Pu4BiP3 (Pm-3m); v2-sregTM; near-Fermi-level density of states (DOS, window half-width ≈ 0.2 eV): 1.636 states/eV per atom; spin polarization near the Fermi level: 96.25 %; max. atomic spin moment ms: 4.928 μ_B
WPt5 (P4/mmm); vdW-DF3-opt1; near-Fermi-level density of states (DOS, window half-width ≈ 0.2 eV): 1.216 states/eV per atom
rutile VO2, -0.75% uniaxial strain along [110]; r2SCAN; near-Fermi-level density of states (DOS, window half-width ≈ 0.2 eV): 0.457 states/eV per atom; spin polarization near the Fermi level: 100 %; max. atomic spin moment ms: 1.125 μ_B; E_strained − E_unstrained: 0.933 meV per atom; uniaxial stress (tension positive): -3.682 GPa
PdNiGe2 (P21/m), -3.6% uniaxial strain along [001], other dimensions held; HSE06; near-Fermi-level density of states (DOS, window half-width ≈ 0.2 eV): 0.231 states/eV per atom; E_strained − E_unstrained: 12.59 meV per atom; uniaxial stress (tension positive): -7.893 GPa